InGaZnO4 (space group P2/m), N on O's site next to a vacancy of Zn, with its cations ordered, on the O site with 2 Ga + 2 Zn neighbours at a mean 1.99 Å, net spin 2 μB at charge +1 and 1 μB at charge 0; DD-r²SCAN (remark: one charge is never the lowest (negative U); such values missed their lab check); vertical photoionization energy (electron release from charge 0) 2.58 eV; vertical emission energy if radiative (hole capture at charge 0) 1.50 eV
Si-I, Ge_Si–Nᵢ center, spin magnetic moments of 1 and 0 μB in charge states 0 and -1, respectively, metastable in charge state -1; HISS (remark: such values missed their lab check); vertical photoionization energy (electron release from charge -1) 0.36 eV; vertical emission energy if radiative (hole capture at charge -1) 1.06 eV
4H-SiC, C_Si–Cl_C center, hexagonal C site plus cubic (k) Si site, M(q = +1) = 0 μ_B, M(q = 0) = 1 μ_B; HSE06 (remark: depends on the cell's size; such energies were too low in their lab check); vertical photoionization energy (electron release from charge 0) 1.21 eV; vertical emission energy if radiative (hole capture at charge 0) 1.93 eV
monoclinic HfO₂, Ti_Hf–Liᵢ center, net magnetization 1 μB (q = +2), 0 μB (q = +1); DD-r²SCAN (remark: the same atoms are lower as another defect; the host also self-traps holes; such values missed their lab check); vertical photoionization energy (hole release from charge +2) 2.09 eV
bixbyite In2O3 (space group Ia-3), interstitial N, net spin 1 μB at charge +4 and 0 μB at charge +3, in a metastable form at charge +3; HSE06 (remark: the same atoms are lower as another defect; the host also self-traps holes; such energies were too low in their lab check); vertical photoionization energy (hole release from charge +4) 2.18 eV
rutile TiO₂ (space group P4₂/mnm, #136), Pt_Ti defect, net magnetization 1 μB (q = -1), 0 μB (q = -2); HSE06 (remark: the spin is unsure; depends on the cell's size; such energies were too low in their lab check); vertical photoionization energy (electron release from charge -2) 0.75 eV
beta-Ga₂O₃ (space group C2/m, #12), C_O–V_O center, 4-fold Ga-coordinated O site (mean distance 2.01 Å) and 3-fold Ga-coordinated O site (mean distance 1.87 Å), total magnetic moment 1 μB for q = -1 and 0 μB for q = -2, metastable configuration for q = -1; HSE06 (remark: one charge is never the lowest (negative U); such energies were too low in their lab check); vertical photoionization energy (electron release from charge -2) 2.18 eV
cubic Y₂O₃ (space group Ia3̄, #206), Zn_Y defect, Y site with 6 O ligands, mean bond length 2.28 Å, net spin moment 0 μB when the charge is -1 and 1 μB when it is -2; HISS (remark: it has rearranged away from the named sites; one charge is never the lowest (negative U); such values missed their lab check); vertical photoionization energy (electron release from charge -2) 1.98 eV